Simulation summary

TaN (tantalum nitride) (P-62m, no. 189), vacancy-assisted La migration, substitutional on the Ta site, paired with V_Ta
functional: PBEsol on r2SCAN geometries
remark: not checked against measurements; a structure wasn't relaxed in its final electronic state; activation energies built on it missed their lab check
migration energy along [001]: 5.51 eV
upper-bound activation energy for migration in three dimensions: 5.97 eV
highest saddle-point energy for solute jumps, relative to the most stable solute–vacancy pair: 4.84 eV

La,Cl-codoped polar orthorhombic Hf0.5Zr0.5O2 (Pca2₁) with La on 6.25% of cation sites and Cl on 3.12% of anion sites, zero pressure, single Hf15Zr15La2O62Cl2 SQS realization, uniform (no nucleation or domain walls) switching via Pbcm with through-plane O displacement past the cations
functional: DFT-PBEsol
remark: not checked against measurements
switching barrier Eb: 106.9 meV per formula unit
energy difference between the reversed and initial states at fixed dopant positions: 10.6 meV per formula unit
half the switched polarization along c: 59.6 μC/cm2

a rearranged form of amorphous SiO2 with free OH, after adsorbing 5.5 HCl per nm², 1.45 nm² cell
functional: r2SCAN+rVV10
remark: a rebuilt layer, which a real surface needn't reach; one patch of a glass that a learned potential made
mean net atomic charge (Bader) of added H with 1 O neighbors: 0.66 e
average H-O distance for added H with 1 bonded O neighbors: 0.993 Å

wurtzite GaN containing 4.17 at.% dysprosium relative to total cations, 0 GPa, one Ga46Dy2N48 quasirandom supercell, spatially uniform +P to −P switching through P6_3/mmc
functional: r2SCAN+rVV10
remark: 4f levels left out
VTS per cation: 22.64 Å^3
(c/a)_TS: 1.413
theoretical energy band gap (at the transition state): 1.81 eV

PbSe (Fm-3m), cleavage on the (110) plane, cut between atomic planes 2.18 Å apart, with Pb and Se outermost on both sides
functional: DFT-r2SCAN
traction at a rigid opening displacement of 0.15 Å: 3.22 GPa
traction at a rigid opening displacement of 0.3 Å: 5.21 GPa
traction at a rigid opening displacement of 0.45 Å: 6.26 GPa
traction at a rigid opening displacement of 0.6 Å: 6.65 GPa
traction at a rigid opening displacement of 0.65 Å: 6.67 GPa
traction at a rigid opening displacement of 0.8 Å: 6.49 GPa

Na/F co-doped SrZrO3 perovskite (1 Na replacing Sr and 1 F replacing O per 8 f.u.), minimum-energy configuration among those sampled, fully optimized, Pm symmetry, a ≤ b ≤ c in pseudocubic notation, monodomain, clamped-cell response at 0 K
functional: r2SCAN+rVV10 with PBEsol's Born charges and ε∞
remark: not checked against measurements; the cell is polar, so this may be a frozen ferroelectric's response
dielectric constant along a between fields of ±1 MV/cm: 35.1
field-induced polarization along a at 1 MV/cm (stiffer sense): 3.00 μC/cm2
energy stored per unit volume at 1 MV/cm along a, in the less easily polarised sense: 1.58 J/cm³

TiB2 (titanium boride) (P6/mmm, no. 191), AlB2 structure, under uniaxial tensile stress along [2-1-10]
functional: DFT-r2SCAN
transverse strain ε_[0001] under an applied tensile strain of 1%: -0.2 %
transverse strain ε_[0001] under an applied tensile strain of 2.5%: -0.5 %
transverse strain ε_[0001] under an applied tensile strain of 5%: -0.9 %
transverse strain ε_[0001] under an applied tensile strain of 7.5%: -1.3 %
transverse strain ε_[0001] under an applied tensile strain of 10%: -1.6 %
transverse strain ε_[0001] under an applied tensile strain of 12.5%: -2.0 %

a-InGaZnO (In:Ga:Zn = 3:2:1), In atom (bonded to 5 O at 2.06 to 2.15 Å), undefected host, quenched structure no. 6
functional: DFT-r2SCAN
remark: such values missed their lab check, which had only other elements; a learned potential made the glass
¹¹⁵In quadrupole coupling C_Q (eQV_zz/h): 196 MHz
ηQ: 0.77

amorphous InGaZnO4, O atom (bonded to 1 In, 1 Ga and 2 Zn; 3.46 Å from the defect) at an O vacancy with one H 4.2 Å away (charge -1; as H on metal; the missing O was bonded to 2 In, 1 Ga and 1 Zn; the metals nearest to the vacant site are In at 1.6 Å, In at 2.0 Å, Zn at 2.2 Å, Ga at 3.3 Å and Ga at 3.4 Å)
functional: DFT-r2SCAN
remark: such values missed their lab check; a learned potential made the glass; metals trap two of the electrons, and in HSE06 such forms are almost never as stable as charge +1
NQCC C_Q for ¹⁷O: -3.91 MHz
ηQ: 0.71

pristine molybdenum (110) substrate, surface Mo atom (bonded to 10 Mo, and to Ni of the adsorbate; level with the adsorbate-free surface's top heavy atom) beside intact adsorbed NiCp2, coverage 0.89 × 10¹⁴ cm⁻²
functional: PBEsol ΔSCF on r2SCAN+rVV10 geometries
remark: its lab check passed, but had no case like this; partly dissociated, with a bond stretched by over 18%; at best metastable, as a reacted form is lower
Mo 3d5/2 core-level binding energy (CLBE, Fermi-level reference, aligned to one measured peak): 227.70 eV
Mo 3d5/2 binding energy shift relative to the substrate peak: -0.20 eV

CH3N(CH3)CH2CH2NCH3(ads) → CH3N(CH3)CH2CHNCH3(ads) + H(ads) on Al-terminated NiAl(100)
functional: harmonic transition-state theory on rev-vdW-DF2
remark: this method missed its lab check on barriers
log10 kf(200 °C) in s⁻¹: 5.7
log10 kf(300 °C) in s⁻¹: 7.0
log10 kf(400 °C) in s⁻¹: 8.0
lg(k_rev/s⁻¹) at 300 °C, site-normalised, unit coverages: 0.0

V_O with 2 N substituted for 2 adjacent O near the amorphous SiO2/amorphous InGaZnO4 interface (model 2), depth in a-InGaZnO4 = 2.3 Å, relative to interface 1
functional: TASK
remark: one site in one model; one charge is only metastable; the glass itself may hold the carrier; involves a charge at which two N have bonded as N2 or its anion; the defect moves or rebonds away from this site; a nearby site is lower; a lower state of another sort isn't counted; includes a wider rearrangement of the stack; an unsure charge correction; its depth differs with its charge; the same calculation in HSE06 missed its lab check
(+5/+4) charge transition level above the VBM of amorphous InGaZnO4: 2.56 eV